Computed values

formula & space group & case & method & min. optical phonon freq. at Γ (imag. as negative) [1/cm] \\
\hline
orthorhombic AuTa$_4$ & Fmmm, orthorhombic & ε$_{biax}$ = -1% in the (010) plane & DFT-PBEsol & 22.03 \\
trigonal Au$_2$ScYGe$_2$ & P3m1, trigonal & ε$_{biax}$ = +1.6% in the (0001) plane & DFT (r2SCAN) & 67.24 \\
orthorhombic Al$_3$GaAsSb$_3$ & Amm2, orthorhombic & under 2 GPa & N12 & 45.67 \\
Sc4As3Se & Cmmm & - & DFT (r2SCAN) & 109.0 \\